crystal, symmetry, system, functional, "Bader charge of O (one atom 3.0 Å from the defect's centre, the lower in value of 2 sorts there) [e]", "Bader charge of O (one atom 3.0 Å from the defect's centre, the higher in value of 2 sorts there) [e]", Bader charge of Si (one atom 3.6 Å from the defect's centre) [e], Bader charge of O (one atom 4.2 Å from the defect's centre) [e], Bader charge of Si (one atom 4.2 Å from the defect's centre) [e], Bader charge of O (one atom 4.4 Å from the defect's centre) [e]
alpha-quartz SiO2, P3221, "F on O's site next to a vacancy of Si, charge -3", r²SCAN, -1.62, -1.54, 3.17, -1.62, 3.25, -1.55